ZrCrIr6 (P4/mmm) by r²SCAN (remark: doubtful) → energy of formation -0.5 eV/atom
V$_2$MnRu$_3$ (#123) by PBEsol (remark: not the ground state) → density of states within about 0.2 eV of the Fermi level 0.792 states/eV per atom, spin polarisation near the Fermi level 21.38 %, largest spin moment on one atom 3.362 μB, magnetocrystalline anisotropy (positive for an easy axis) -0.063 meV/atom, magnetocrystalline anisotropy per volume (positive for an easy axis) -0.764 MJ/m³, orbital moment of the most magnetic element 0.018 μB
RbYO$_2$ (#166), shear strain of +2.25% between the [11$\bar{2}$0] and [1$\bar{1}$00] directions by HSE06@PBE → theoretical band gap 5.3 eV
Hf$_2$ZrO (#9), (001) in-plane biaxial strain of -0.5% by HSE06 → density of states within about 0.2 eV of the Fermi level 0.216 states/eV per atom, energy relative to the unstrained cell 0.835 meV/atom, mean in-plane stress, positive in tension -1.562 GPa